First-principles data

1. Ti$_2$NiIr$_9$ (space group P4/mmm): DFT-r2SCAN resistivity times mean free path along worst axis 14.0 ×10⁻¹⁶ Ω m²
2. MgHgS2 (space group P3m1): DFT-r2SCAN shear modulus 17.1 GPa, Young's modulus 46.9 GPa, Poisson ratio 0.37, density 4.93 g/cm³, hydrostatic bulk modulus 58.6 GPa, universal anisotropy index 0.21